DFT results

According to DFT-r2SCAN, YScIn2N4 (#123) (under biaxial strain of +2.4% in the (001) plane) (remark: doubtful) has a lowest optical phonon at the zone centre (negative if imaginary) of -146.9 cm⁻¹.
According to BEEF-vdW, LiO2Cl (Cmcm) (at 3 GPa) (remark: doubtful: the result may have an error that comes from the set-up or the analysis) has a lowest optical phonon at the zone centre (negative if imaginary) of -177.1 cm⁻¹.
At the vdW-DF2 level, PbCl2 (#11) (under biaxial strain of +1% in the (100) plane) shows a lowest optical phonon at the zone centre (negative if imaginary) of 39.26 cm⁻¹.
According to PET-OMat-S (machine-learned potential), MoNiGe2 (#99) has a lowest optical phonon at the zone centre (negative if imaginary) of 35.34 cm⁻¹.